Simulation summary

When CH3C(O)CHCCH2 on Mo(321) is calculated with detailed balance with unit sticking on RPBE//rev-vdW-DF2 (remark: the same calculation in rev-vdW-DF2 missed its lab check on binding energies), the log10 of the desorption rate constant in s⁻¹ (200 °C) is -10.7, the log10 of the desorption rate constant in s⁻¹ (300 °C) is -5.3 and the log10 of the desorption rate constant in s⁻¹ (400 °C) is -1.6.

When amorphous In-Y oxide (In:Y = 5:1) is calculated with DFT-r2SCAN (remark: a learned potential made the glass; not checked against measurements), the share of linked metal-oxygen polyhedra that share a corner is 64 %, the share of linked metal-oxygen polyhedra that share an edge is 33 % and the share of linked metal-oxygen polyhedra that share a face is 3 %.

When Co incorporated on the Al sublattice in Ta2AlC [P63/mmc] is calculated with DFT-r2SCAN (remark: not checked against measurements), the solution energy (against bulk Co and bulk Al) is 1.07 eV.

When a C atom (bonded to 3 H and Al; C-Al 1.94 Å) of intact adsorbed AlMe2(OiPr) on amorphous SiO2 after drying, with 1.4 free OH/nm² and exposed, strained Si centers (θ = 0.69 nm⁻²) is calculated with r2SCAN on r2SCAN+rVV10 geometries (remark: one small patch, and a learned potential made the glass; the surface is metastable, as it has a lower form; at best metastable, as a reacted form is lower), the Bader charge of C (ground state) is -0.72 e, the Bader charge of C (with the core hole, counting its charge) is -1.38 e and the adsorbate's gain of Bader electrons with the core hole (which overstates the charge transfer) is 0.07.

We ran ωB97M(2) with measured sublimation enthalpies and rev-vdW-DF2's formation energy of the solid on the reaction Ir(acac)(CO)2(g) + AlH(CH3)2(g) → IrAl(s) + CH3C(O)CHCCH2(g) + 1/3 CH3CCH(g) + 3 CO(g) + 10/3 H2(g) (acac: acetylacetonate) (remark: the same calculation in ωB97M-V missed its lab check) and found that its reaction enthalpy at 298 K is 3.26 eV.

When V_O at the 180° domain wall parallel to (100) in the polar orthorhombic Pca2₁ phase of HfO2 (same tetragonal distortion in both domains, no polar-layer offset, q = +2, defect at nonpolar parent coordinates (0.25, 0.25, 0.25), 4-coordinate O site, 51 Å² of DW per defect, DW motion without O leaving its cation tetrahedron) is calculated with r2SCAN on r2SCAN+rVV10 geometries (remark: not checked against measurements; the fixed cell favours places midway through a step; depends on the cell's width; uncorrected for its images' field, which can attract the wall), the barrier for the wall to step through the defect (easier direction) is 0.049 eV, the barrier for the wall to step through the defect (harder direction) is 0.282 eV, the highest overall climb for the wall to pass the defect (easier direction) is 0.608 eV and the highest overall climb for the wall to pass the defect (harder direction) is 0.627 eV.

When CNH2* dissociation to CNH* + H* at the (111) surface of rhodium is calculated with r2SCAN+rVV10//rev-vdW-DF2 (remark: the same calculation in rev-vdW-DF2 missed its lab check; the slab's lower magnetic state isn't used), the activation barrier from the adsorbed reactant is 1.39 eV.

We ran HSE06-D3(BJ)//r2SCAN+rVV10 on MoF6 adsorbed on a full inhibitor layer of butylphosphonic acid (bound by BuPO3H2 + OH* → PC4H10O3* + H2O; 5.4 per nm²), less one molecule per cell, on a-Al2O3 slab with 7.2 surface OH per nm² (surface cell area 1.11 nm²) (remark: not checked against measurements; includes a rearrangement of the surface; one patch of a glass that a learned potential made; the reference layer relaxed to a lower form; the slab has a lower form) and found that its molecular adsorption energy (negative if bound) is -0.90 eV.

When a surface Si atom (bonded to 3 Si, and to Si of the adsorbate; 0.1 Å above the adsorbate-free surface's top heavy atom) beside the adsorbed product of the step Si-H* + SiMe3(NMe2) → Si-SiMe3* + HNMe2 on H-terminated Si(111) (one H per top-layer Si atom) (θ = 0.87 nm⁻²) is calculated with r2SCAN ΔSCF on r2SCAN+rVV10 geometries (remark: its lab check passed, but had no case like this; the product may have lower forms), the core-level Si 2p3/2 binding energy (from the vacuum level of the adsorbate-free surface, calibrated to one measured line) is 103.90 eV, the core-level Si 2p3/2 binding-energy shift (relative to the substrate's own line) is -0.09 eV, the initial-state part of the Si 2p3/2 shift (relative to the substrate's own line) is -0.18 eV and the final-state (screening) part of the Si 2p3/2 shift (relative to the substrate's own line) is 0.09 eV.

We ran DFT-r2SCAN on an O atom (bonded to 2 In and 2 Zn; 3.12 Å from the defect) at interstitial H (charge +1; as a hydroxyl; nearest metals Ga at 2.3 Å, Zn at 2.4 Å, Zn at 2.6 Å, In at 2.8 Å and In at 2.8 Å) in amorphous InGaZnO4 (remark: not checked against measurements; a learned potential made the glass; includes a lasting rearrangement of the glass; without the cell's charged background, about 0.2 eV higher per unit of positive charge; with the core hole its sign may differ) and found that its initial-state O 1s binding-energy shift (relative to its element's mean in the defect-free film) is -0.53 eV and its initial-state O 1s binding-energy shift (relative to the same atom without the defect) is -0.45 eV.

When Al(CH2CHCH2) adsorbed on the Al/Rh termination of RhAl(110) is calculated with rev-vdW-DF2 (remark: this method missed its lab check), the formation energy (against Al(s), CH4(g) and H2(g)) is 1.63 eV.

When a surface Zr atom (bonded to 6 O, and to O of the adsorbate; 1.6 Å below the adsorbate-free surface's top heavy atom) beside reacted MeSO3H (split into CH3O3S (on Zr) and H (on O)) on ZrO2(-111) (monoclinic, hydroxylated, bridging OH at 4.5 nm⁻²) (θ = 0.75 nm⁻²) is calculated with r2SCAN ΔSCF on r2SCAN+rVV10 geometries (remark: its lab check passed, but had no case like this; other products may be lower; less sure for a transition metal in a compound), the core-level Zr 3d5/2 binding-energy shift (relative to the substrate's own line) is -0.23 eV, the initial-state part of the Zr 3d5/2 shift (relative to the substrate's own line) is -0.35 eV and the final-state (screening) part of the Zr 3d5/2 shift (relative to the substrate's own line) is 0.12 eV.

When the aqueous conversion of [Ge(H2PO4)2(OH)2(H2O)] (trigonal bipyramidal, singlet, ligand bound by 2 phosphoryl O, protonated at phosphoryl O ×4) to [Ge(H2PO4)(H3PO4)(OH)3] (trigonal bipyramidal, singlet, ligand bound by 2 phosphoryl O, protonated at phosphoryl O ×5) (balanced by liquid water; ligand, in any protonation state: phosphate) is calculated with PBE0-D3(BJ)/SMD//B3LYP-D4 with no outer waters (remark: not checked against measurements), the standard Gibbs energy change at 25 °C is 1.5 kJ/mol.

We ran ωB97M-V//ωB97X-D3(BJ) on the gas-phase dissociative ionization e⁻ + TeHEt → TeH + C2H5⁺ + 2 e⁻ (remark: not checked against measurements) and found that its thermochemical threshold energy at 0 K is 10.09 eV.

We ran RPBE//r2SCAN+rVV10 on the reaction NH3(g) + CH3* → NH2* + CH4(g) (exchange with a surface group; the molecule's H atom bonds to the surface group's C atom, and the rest of the molecule stays on the surface) at a surface Ga atom on otherwise bare Al0.5Ga0.5N(10-10) (next to an H-covered N atom, in-plane cell area 1.27 nm²) (remark: not checked against measurements; one random arrangement of the alloy) and found that its adsorption energy before reaction (negative if bound) is -1.03 eV, its reaction energy (from the separated reactants to the separated products) is -0.40 eV, its reaction energy (from the separated reactants to the adsorbed products, before desorption) is -0.27 eV and its desorption energy of the gaseous product is -0.13 eV.

We ran PBE0-D3(BJ)//ωB97X-D3(BJ) on the gas-phase dissociation SH(NEtMe) → S(NEtMe) + H (remark: not checked against measurements) and found that its bond dissociation energy at 0 K is 2.78 eV.